{"compound": "rhombohedral LiVF6", "space_group": "#148", "system": "temperature: 300", "method": "Boltzmann equation in r2SCAN", "mean phonon Γ/ω at 300 K (r2SCAN BTE) [%]": 10.60}
{"compound": "monoclinic Mg5Ga6O14", "space_group": "#12", "method": "r²SCAN", "net spin moment [Bohr magnetons per atom]": 0.0}
{"compound": "Li2HfP2", "space_group": "P-3m1", "system": "temperature: 300, grain: 50", "method": "Boltzmann equation in PET-MAD, on a structure that the potential relaxed and DFT didn't", "remark": "without scattering by electrons", "average κ_L at 300 K (MLIP, BTE) [W/(m K)]": 7.88, "κ_ph at 300 K along the most thermally conductive direction, from the BTE using a machine learning potential (MLP) [W/(m K)]": 9.07, "lattice contribution to the thermal conductivity at 300 K, minimized over direction (Boltzmann equation, ML interatomic potential) [W/(m K)]": 5.49, "lattice thermal conductivity anisotropy ratio κ_max/κ_min at 300 K (BTE, machine-learned potential)": 1.65, "average isotopically pure lattice thermal conductivity at 300 K (BTE, machine-learning potential) [W/(m K)]": 8.01, "lattice thermal conductivity κ_a at 300 K (Boltzmann transport, ML potential) [W/(m K)]": 9.07}
{"compound": "MgSb2S4", "space_group": "C2/m", "method": "r2SCAN+rVV10", "calculated band gap [eV]": 1.5}
{"compound": "(0001)-oriented trigonal Sc2SbBr2 surface", "space_group": "#164", "method": "GGA-PBEsol", "work function φ [eV]": 3.8}
{"compound": "A15 Ta3Ge", "space_group": "Pm-3n", "system": "(100) surface", "method": "r²SCAN", "work function φ [eV]": 4.0}
{"compound": "orthorhombic Sr4HgSi", "space_group": "#31", "method": "r²SCAN", "shear modulus of elasticity [GPa]": 12, "Young's modulus of elasticity [GPa]": 32}
{"compound": "cubic TiFeIrAl", "space_group": "#216", "method": "r²SCAN", "ρ [g/cm^3]": 10.20, "energy relative to competing phases [meV/atom]": -61, "cohesive energy [eV/atom]": 5.81}
{"compound": "BaPt3O4", "space_group": "Pm-3n", "method": "r²SCAN", "net spin moment [Bohr magnetons per atom]": 0.0}
{"compound": "tetragonal K4Zn7Sn6Sb10", "space_group": "#81", "method": "HSE06", "calculated smallest direct band-gap energy E_g,dir [eV]": 0.76, "calculated SOC-corrected band gap [eV]": 0.31, "ρ [g/cm^3]": 5.07, "energy relative to competing phases [meV/atom]": 35}
{"compound": "(221)-oriented monoclinic Zr8N7 surface", "space_group": "#12", "method": "r²SCAN", "work function φ [eV]": 2.5}
{"compound": "orthorhombic CsTlCu2O2", "space_group": "#59", "method": "r2SCAN+U", "ρ [g/cm^3]": 6.11, "energy relative to competing phases [meV/atom]": 15}
{"compound": "triclinic Na8SrCaFe6(PO4)8", "space_group": "#2", "method": "HSE06, on the structure from r2SCAN+U", "ε_inf": 2.75}
{"compound": "cubic YCuZn12", "space_group": "#226", "method": "LDA", "B_0 [GPa]": 115}
{"compound": "orthorhombic ZnInAlO4", "space_group": "#63", "method": "r²SCAN", "r2SCAN phonon thermal conductivity in the a direction at 300 K from Boltzmann transport theory [W/(m K)]": 14.31, "phonon thermal conductivity along b at 300 K from r²SCAN Boltzmann transport calculations [W/(m K)]": 16.02, "κ_L,c(300 K) from DFT (r2SCAN) + phonon BTE [W/(m K)]": 20.88, "MFP below which phonons contribute 50% of κ_lat at 300 K (r²SCAN, BTE) [nm]": 116.8, "directionally averaged lattice thermal conductivity κ_l at 300 K for a monoisotopic composition (Peierls–Boltzmann equation, r2SCAN) [W/(m K)]": 17.35, "relative weight of four-phonon processes in the scattering of heat-conducting phonons at 300 K (r2SCAN Boltzmann transport) [%]": 7.5}
{"compound": "RbBaSnNbO6", "space_group": "P4/nmm", "method": "r²SCAN", "shear modulus of elasticity [GPa]": 106, "Young's modulus of elasticity [GPa]": 264}